Simulation summary

compound & symmetry & case & theory & remark & result \\
\hline
Sc2B3C & Imm2 & - & PBEsol & - & bulk modulus B_0 220 GPa \\
Au2MgO4 & No. 88 & - & AM05 & - & hole effective mass (harmonic mean over directions) 0.909 m_e \\
BaSbO3 & No. 146 & - & MACE-MPA-0 (machine-learned potential) & - & mean atomic volume 17.8 Å^3/atom \\
Al2CuSe4 & No. 121 & - & r2SCAN & - & formation energy -0.75 eV/atom \\
PtRuMoTi & No. 40 & - & r2SCAN & - & formation energy -0.36 eV/atom \\
InSnI2Br & Cm & - & PET-MAD-S 1.6 (machine-learned potential) & - & bulk modulus B_0 9 GPa \\
Au2ThCs2Te4 & No. 12 & - & PET-MAD-S 1.6 (machine-learned potential) & - & bulk modulus B_0 18 GPa \\
Mg2LiNS & No. 123 & - & HSE06 & - & threshold energy for strong absorption (10 per micrometer) 4.079 eV; reflectance (589 nm) 16.52 %; RI at 589 nm 2.370; extinction coefficient k at 589 nm 0.000; RI at 193 nm 2.823; extinction coefficient k at 193 nm 1.592 \\
Cd4Mg2S3Se3 & No. 156 & P = 3 GPa & r2SCAN & - & relative volume change -4.803 % \\
SnAg2STe2 & No. 156 & - & PBEsol & without LO-TO splitting & top zone-centre optical mode 194 1/cm \\
Cs2AcLaSe4 & P2/m & - & PBEsol & - & Debye temperature (elastic) 182.3 K \\
SnHgCu2S4 & No. 121 & - & HSE06 & - & mean atomic volume 21.6 Å^3/atom \\